Calculated properties

Crystal	Space group	Case	Method	Remark	Result
CuGaSTe	#160	-	HSE06+D3(BJ)	-	calculated bandgap 0.61 eV
ZrMo₂Se₈	#164	-	rev-vdW-DF2	-	lowest zone-centre optic mode frequency (negative when imaginary) -30.11 1/cm
CaOsF₆	#166	-	SevenNet-0 (machine-learned potential)	-	lowest zone-centre optic mode frequency (negative when imaginary) -64.96 1/cm
Pb₄Sn₃S₇	#44	-	r2SCAN meta-GGA	-	formation enthalpy -0.57 eV atom⁻¹
MgCdPd4Ga2	P4/mmm	-	MACE-MPA-0 (machine-learned potential)	-	mean atomic volume 15.8 Å³/atom
FeTaNbO6	Cm	spins parallel	r2SCAN meta-GGA	-	maximum site-projected spin moment 3.644 μB
YSc2AlC	P4/mmm	-	HSE06 hybrid DFT	without LO-TO splitting	highest phonon wavenumber at q = 0 (without LO–TO splitting) 469 1/cm
Pb6CdTe7	I4/mmm	-	DFT-LDA	doubtful: it includes the strain energy of another functional's geometry	formation enthalpy -0.34 eV atom⁻¹
BaMg₂LaFe	#123	biaxially strained by -2% in the (001) plane	DFT (PBEsol)	-	density of states within about 0.2 eV of the Fermi energy 0.908 states/eV per atom; strain energy Es 4.892 meV per atom; direction-averaged in-plane stress σip (positive for tension) -1.518 GPa
Nb₆MoPd	#65	under 3 GPa	r2SCAN-L	-	density of states within about 0.2 eV of the Fermi energy 0.786 states/eV per atom
Hf₂Ni₃CuGa₂	#156	uniaxially strained by -0.75% along [0001]	DFT (PBEsol)	-	calculated bandgap 0.00 eV
TiSTe	P3m1	+1.2% biaxial strain in the (0001) plane	rev-vdW-DF2	-	calculated bandgap 0.00 eV
Au2Al2SeS3	C2	on the lattice of Ag2Al2SeS3	r2SCAN meta-GGA	-	polycrystalline transverse sound velocity 1.749 km/s; Debye temperature from elastic wave velocities 207.1 K
Nb₇Ge	#200	-	HSE06 hybrid DFT	-	polycrystalline Poisson's ratio ν (Hill average) 0.317; longitudinal wave velocity of the polycrystalline aggregate 5.794 km/s; polycrystalline transverse sound velocity 3.001 km/s; Debye temperature from elastic wave velocities 384.8 K
K₂CdSiTe₄	#121	ordering with I4̄2m symmetry, 100% of pairs unlike	DFT (PBEsol)	-	mean atomic volume 31.9 Å³/atom
MoWRh₂Co₄	#38	-	r2SCAN meta-GGA	doubtful	mean atomic volume 12.6 Å³/atom